DFT results

At the DLPNO-CCSD(T)/CBS//B3LYP-D4 plus ωB97M-V/SMD solvation with no outer waters and a literature proton hydration energy level, the aqueous equilibrium [MoO3F(H2O)]⁻ ⇌ [MoO3F(OH)]²⁻ + H⁺ (remark: the same calculation in ωB97M-V/SMD missed its lab check; the method's mean absolute error on like measurements is 4.4 log units) shows a −log₁₀ Ka (T = 25 °C) of 13.1. At the ωB97X-D3(BJ) level, gaseous CF3OO (name: trifluoromethylperoxyl radical) shows a minimum O atomic spin population (Hirshfeld) of 0.25 and a maximum Hirshfeld Nα − Nβ on one O atom of 0.73. According to ωB97X-D3(BJ), gaseous GeCl3(OtBu)⁻ (doublet, anion of: (tert-butoxy)trichlorogermane) has a largest chlorine–germanium–oxygen bond angle of 99 deg. At the r2SCAN level, the hcp Ru(0001) / R-3m CaSi2(11-20) junction (bottom-up sequence, lattice matching 32:3 (surface cells), largest strain 1.1%, in-plane rotation of close-packed rows 16° per successive crystal) (remark: an idealized interface; a lower structure may exist) shows a d_int between the lower Ru and the upper CaSi₂ of 2.12 Å, a nearest-neighbour Ru–Si distance from the lower Ru to the upper CaSi₂ of 2.31 Å and a nearest-neighbour Ru–Ca distance from the lower Ru to the upper CaSi₂ of 2.70 Å. At the HSE06 on r2SCAN geometries level, an In atom (bonded to 6 O; to 5 O without the defect; 3.06 Å from the defect) at interstitial H (charge -1; as a hydroxyl; nearest metals In at 2.4 Å, Zn at 2.6 Å, In at 2.8 Å, In at 2.8 Å and In at 3.1 Å) in a-In–Ga–Zn–O with cation ratio In:Ga:Zn = 4:1:1 (remark: such values missed their lab check, which had only other elements; a learned potential made the glass; metals trap two of the electrons, and in HSE06 such forms are almost never as stable as charge +1; includes a lasting rearrangement of the glass) shows a ¹¹⁵In C_Q of 204 MHz. At the HISS level, interstitial Cl in amorphous In-Ga-Zn oxide (In:Ga:Zn = 2:2:1) (Fermi level at the conduction band minimum, against ½Cl2) (remark: a learned potential made the glass; not checked against measurements) shows a σ of the defect formation energy E^f over all sampled sites for q = -1 of 0.59 eV. According to ωB97X-D3(BJ), the gas-phase reaction Si(CH3)2(N(CH3)2)2 + SiCl(OSiH3)3 → SiCl(CH3)2(N(CH3)2) + Si(OSiH3)3(N(CH3)2) (second reactant: a molecular model of a chloride; surface modeled: silica) has a ΔS_rxn at 298 K and 1 bar of -6.4 J/(mol K) and a reaction zero-point energy change ΔE_ZPE of 2.3 kJ mol⁻¹. At the RPBE level, the bcc W(110) metal-to-metal contact with an interfacial layer of melt-quenched W₅Si₃, ca. 10 Å thick (lowest-energy of 3 small samples, layers listed bottom to top, close-packed rows parallel) (remark: the same calculation in r2SCAN missed its lab check; a learned potential made the glass; the film has at least partly crystallized) shows a rigid W_sep at the weakest rigid cut of 4.35 J/m^2, a work of separation with relaxation, at the weakest rigid cut of 3.35 J/m^2, a rigid-cut work of separation, lower W/W₅Si₃ of 5.56 J/m^2 and a rigid work of separation between the W₅Si₃ and the upper W of 5.06 J/m^2. At the binary-encounter-Bethe (BEB) theory on Hartree-Fock orbitals with an ωB97M-V threshold level, gaseous Hf(SH) (name: (sulfanyl)hafnium) (remark: not checked against measurements; its ionization threshold is unsure; Hartree-Fock's electronic state may differ from DFT's) shows a rate coefficient for ionization by electron impact (Maxwell–Boltzmann distribution, k_BT_e = 2 eV) of 1.7e-15 m³/s, a rate coefficient for ionization by electron impact (Maxwell–Boltzmann distribution, k_BT_e = 3 eV) of 7.9e-15 m³/s, a rate coefficient for ionization by electron impact (Maxwell–Boltzmann distribution, k_BT_e = 5 eV) of 3.2e-14 m³/s and a rate coefficient for ionization by electron impact (Maxwell–Boltzmann distribution, k_BT_e = 10 eV) of 1.1e-13 m³/s. According to r2SCAN+rVV10, a T-phase (P42/nmc) HfO₂ (100) film with 8 layers of metal ions and vacuum on both sides (indexed with a = 3.6 Å, b = 3.6 Å, c = 5.2 Å, 2 × (O → 2 F) per 37 Å² surface cell on each side) (remark: not checked against measurements; it may have no barrier to the lower form; only metastable) has a cation interlayer distance d_1,2, counted from the surface and averaged over the two sides of the slab of 1.693 Å, a cation interlayer distance d_2,3, counted from the surface and averaged over the two sides of the slab of 1.811 Å, a cation interlayer distance d_3,4, counted from the surface and averaged over the two sides of the slab of 1.761 Å and a cation interlayer distance d_4,5, counted from the surface and averaged over the two sides of the slab of 1.805 Å. At the r2SCAN-D4//ωB97X-D3(BJ) level, the reaction AsHBr(g) + e⁻ → AsH⁺(g) + Br⁻(g) + e⁻ (remark: not checked against measurements) shows a 0 K thermochemical threshold energy of 9.18 eV. According to r2SCAN+rVV10//rev-vdW-DF2, the reaction Al(CH3CH(CH2)CH3)F2* → Al(CH3CH(CH2)CH3)F* + F* on Al/Ni-terminated NiAl(110) (remark: the same calculation in rev-vdW-DF2 missed its lab check; no saddle was found on the path; the top lies below the separated reactants or products) has a top of the proposed energy profile, referenced to the adsorbed reactant of 0.73 eV and a peak energy of the proposed reaction pathway with respect to the gaseous reactant of -1.47 eV. According to r2SCAN+rVV10, single Cs atom on free-standing graphene with a six-atom vacancy (one ring removed) whose 6 edge atoms are each terminated by one F (where the atom settles on the sheet) (remark: the spin state depends on the k-mesh) has a Hirshfeld magnetic moment of Cs of 0.00 Bohr magnetons and a M_tot of 0.63 Bohr magnetons. According to ωB97X-D3(BJ), gaseous PCl2(OiPr) (name: dichloro(isopropoxy)phosphine) has a Hirshfeld atomic charge of P of 0.27 e, a Hirshfeld atomic charge of each Cl of -0.12 e and an isopropoxide ligand charge (Hirshfeld) of -0.04 e. At the RPBE//rev-vdW-DF2 level, the dissociation of adsorbed TiNCl₃ into adsorbed TiNCl₂ and Cl on the N/Ti-terminated TiN(100) surface (remark: this method puts whole depositions too far uphill) shows an energy of reaction with all species adsorbed separately of 0.06 eV. According to HSE06 on r2SCAN geometries, an O atom (bonded to 4 Ga; 3.64 Å from the defect) at interstitial H (charge -1; as a hydroxyl; nearest metals Ga at 2.4 Å, Ga at 2.4 Å, Ga at 2.5 Å, Ga at 2.5 Å and Ga at 2.6 Å) in gallium zinc oxide (amorphous, 2 Ga per 1 Zn) (remark: such values missed their lab check; a learned potential made the glass; metals trap two of the electrons, and in HSE06 such forms are almost never as stable as charge +1) has an electric quadrupole coupling constant C_Q of the O-17 nucleus of 4.36 MHz. According to transition-state theory on rev-vdW-DF2//r2SCAN+rVV10, the reaction MoCl5 → MoCl4* + Cl* at a full inhibitor layer of 1,3-diisopropylimidazol-2-ylidene (bound by IiPr → C9H15N2* + ½ H2; 1.3 per nm²) on bare W(110) surface (A = 1.48 nm², P = 10 Pa) (remark: not checked against measurements; an unconfirmed saddle; other bonds change too; the inhibitors move aside, over an unknown barrier; with estimated vibrations) has a log10 kr (reverse reaction, kr in s⁻¹) at 400 °C of 7.9. According to ωB97M-V/SMD//B3LYP-D4, H₃O⁺-mediated hydrolysis of the Si–O bond of the SiO_xN_y model cluster Si(OSiH₃)₂(NH₂)-OSiH₃ in water (1 M etchant, 3 more waters treated explicitly, associative channel) (remark: this method missed its lab check) has an electronic energy of the third intermediate (an adduct) with respect to the isolated reactants of -60.9 kJ mol⁻¹, a ΔE_elec of TS4 (Si–O cleavage) vs. separated reactants of -57.9 kJ mol⁻¹ and a product complex (PC) electronic energy relative to infinitely separated reactants of -60.2 kJ mol⁻¹. At the r2SCAN+rVV10//rev-vdW-DF2 level, the reaction Al(EtCp)I* → AlI* + (EtCp)* on Al/Co-terminated CoAl(110) (remark: this method puts whole depositions too far uphill; the slab's lower magnetic state isn't used) shows an energy of reaction with all species adsorbed separately of 0.23 eV. At the DD-PBE0 on HSE06 geometries level, an arsenic-on-nitrogen substitution (As_{N}) in gallium(III) nitride (charge +1, spin 1/2, about C1 symmetry, nucleus: As with 4 Ga at 2.28 to 2.36 Å, part of the defect and with the most spin) (remark: the isotropic part lacks core polarization) shows a ⁷⁵As isotropic hfcc of -41.2 MHz and an axial hyperfine interaction parameter b for ⁷⁵As (where A∥ = a + 2b) of 159 MHz. According to r2SCAN + T-matrix and Boltzmann transport, Be on C's site in C [Fd-3m] (charge -2, no free-carrier scattering, 1e20 defects/cm³) (remark: this method missed its lab check on dopants that give free carriers) has an average phonon-defect scattering rate at 4 THz due to the mass difference only of 0.0026 ns⁻¹, an average phonon-defect scattering rate at 6 THz due to the mass difference only of 0.014 ns⁻¹, an average phonon-defect scattering rate at 8 THz due to the mass difference only of 0.044 ns⁻¹, an average phonon-defect scattering rate at 12 THz due to the mass difference only of 0.25 ns⁻¹, an average phonon-defect scattering rate at 16 THz due to the mass difference only of 1.2 ns⁻¹ and an average phonon-defect scattering rate at 24 THz due to the mass difference only of 5.5 ns⁻¹. At the r2SCAN+rVV10//rev-vdW-DF2 level, atomic O adsorbed on Si-terminated tetragonal MoSi2(112) precovered with 14.5 O per nm² (1.24 nm² cell) (remark: the same calculation in rev-vdW-DF2 missed its lab check on clean surfaces; the surface itself rearranges; the layer has a lower arrangement that the search missed; may include a further rebuilding of the surface) shows a formation energy relative to H₂O(g) and H₂(g) of -0.91 eV and an adsorption energy relative to that on the clean surface (positive = destabilized) of -0.01 eV. At the r2SCAN on HSE06 geometries level, the aluminum-vacancy pair (Al_{Ga}–V_{Ga}) in IGZO [No. 10] (Ga and Zn ordered in rows, charge -2, spin 1/2, about Cs symmetry, nucleus: In with 6 O at 2.15 to 2.23 Å, 4.4 Å from the atom with the most spin, mean of 2 alike) shows a NQCC of ¹¹⁵In of 151 MHz and a ∫(ρ↑ − ρ↓) dV over the atom's Voronoi cell of 0.000 electrons. According to rev-vdW-DF2, *MoO(NH)(OH) → *MoO(H₂O)N on β-Mo₂N(001) (Mo/N termination) (remark: this method missed its lab check) has a forward activation barrier from the adsorbed reactant of 1.62 eV. According to r2SCAN+rVV10, the reaction O-H* + MoCl5 → O-MoCl4* + HCl at a full inhibitor layer of butylphosphonic acid (bound by BuPO3H2 + OH* → PC4H10O3* + H2O; 3.4 per nm²) on amorphous SiO₂ surface with an OH density of 4.1 nm⁻² (A = 1.45 nm² per cell) (remark: not checked against measurements; a higher saddle may lie on the way; from a constrained structure, not a true saddle; one patch of a glass that a learned potential made; the slab has a lower form) has an energy of the transition state with respect to the separated reactants of 2.22 eV, an activation energy from the adsorbed state of 3.02 eV and a change in transition-state energy on inhibition, inhibited minus uninhibited, most favourable site on each surface of 2.63 eV. According to B2GP-PLYP-D3(BJ)//ωB97X-D3(BJ), electron-impact dissociative attachment of (COF)₂ gas forming OCFCO and F⁻ (parent molecule: oxalyl fluoride) (remark: not checked against measurements) has a 0 K thermochemical threshold energy of 1.50 eV. According to scalar-relativistic Hartree-Fock, an isolated pair of neutral Nb and Ir atoms (lowest electronic state found, relative to the separate atoms) (remark: not checked against measurements) has a two-body interaction energy at 0.35 Å separation of 10592.3 eV, a two-body interaction energy at 0.4 Å separation of 7274.9 eV, a two-body interaction energy at 0.45 Å separation of 5082.3 eV, a two-body interaction energy at 0.5 Å separation of 3590.5 eV, a two-body interaction energy at 0.6 Å separation of 1927.1 eV and a two-body interaction energy at 0.7 Å separation of 1111.2 eV. According to rev-vdW-DF2, the H-transfer step from adsorbed CH₃CH₂CH₂CH₃ to the Co(0001) surface, CH₃CH₂CH₂CH₃* → CH₃CH₂CH₂CH₂* + H* (remark: not checked against measurements) has an energy of reaction with all species adsorbed separately of -0.03 eV. According to HSE06, interstitial H near the interface of SiO2 on Si(001) (model 3) (8.3 Å into the Si from interface 1, bonded to 2 Si at charge +1, bonded to 1 Si at charge -1) (remark: one site in one model) has a net spin magnetic moment in charge state 0 of 1 Bohr magnetons, a d(H–Si), shortest bond of the H atom, q = 0 of 1.61 Å, a partial charge of the hydrogen atom from intrinsic atomic orbitals, charge state 0 of -0.11 e and a maximum Hirshfeld spin moment on a single atom (Si), charge state 0 of 0.19 Bohr magnetons. According to ωB97M-V//ωB97X-D3(BJ), homolytic cleavage of the Sr–I bond in gaseous SrI (remark: not checked against measurements; the neutral has a lower form) has an energy required to break the bond at T = 0 K of 2.70 eV. According to r2SCAN on r2SCAN+rVV10 geometries, a surface Al atom (bonded to 3 N, and to O of the adsorbate; 0.1 Å above the adsorbate-free surface's top heavy atom) beside the adsorbed product of the step MoO2Cl2 → MoO2Cl* + Cl* on clean (101̄0) surface of AlN (adsorbed at an areal density of 1.08/nm²) (remark: the product may have lower forms) has a ground-state partial charge on Al from Bader analysis of 2.43 e and a Bader charge of Al with the core hole (hole charge included) of 2.76 e. At the HSE06 on r2SCAN geometries level, an O atom (bonded to 3 Ga; 2.81 Å from the defect) at interstitial H (charge -1; as H on metal; nearest metals Ga at 1.6 Å, Ga at 2.4 Å, Ga at 2.6 Å, Ga at 2.9 Å and Ga at 2.9 Å) in amorphous Ga2O3 (remark: such values missed their lab check; a learned potential made the glass; the structure isn't a minimum in HSE06; usually not the lowest form at this charge) shows an electric quadrupole coupling constant C_Q of the O-17 nucleus of 6.14 MHz.